Calculated properties

Task: estimate the binary-encounter-Bethe (BEB) theory on Hartree-Fock orbitals with an ωB97M-V threshold result for gaseous Zr(OMe)4(CO) (name: carbonyltetramethoxozirconium) (remark: not checked against measurements; Hartree-Fock's electronic state may differ from DFT's).
Answer: σ<sub>max</sub> (total electron-impact ionization) 24.2 Å² and energy of the electron-impact ionisation cross-section maximum 86 eV